Computed values

r2SCAN+rVV10 predicts that Ir(111) precovered with 0.25 ML O at fcc hollow sites in a (2×2) arrangement, plus 3.9 adsorbed F per nm² (surface unit cell of 1.02 nm²) has a back bonds broken per computational cell of 0.

r2SCAN+rVV10 predicts that monolayer H-terminated Ge(110) (one H per top Ge atom) after adsorbing 2.2 HCl molecules per nm² (surface unit cell of 1.36 nm²) (remark: a rebuilt layer, which a real surface needn't reach) has a back bonds broken per computational cell of 3.

r2SCAN+rVV10 predicts that rutile GeO2 with 0.9 substitutions per nm² (2 F for one O) on its originally clean (110) facet (surface unit cell of 1.07 nm²) (remark: sensitive to the slab's thickness) has a back bonds broken per computational cell of 0.

r2SCAN+rVV10 predicts that a rearranged form of bare C54-TiSi2(001), after adsorbing 15.3 N per nm² (surface unit cell of 1.57 nm²) (remark: a rebuilt layer, which a real surface needn't reach) has a back bonds broken per computational cell of 54.